First-principles data

According to RPBE//rev-vdW-DF2, CH2N* decomposition to CH2* + N* on the Si termination of C49-TiSi2(021) in the a < c < b cell setting (remark: not checked against measurements) has a surface reaction energy ΔE, each adsorbate in its own cell of -0.57 eV.